Computed values

Ta2WN3 [P-6, no. 174], on the lattice of Ta2NbN3 by rVV10 -> calculated energy gap 0.00 eV
ScAlN2 [R-3m] by DFT-LDA -> hole eff. mass (directional harmonic avg.) 0.483 mₑ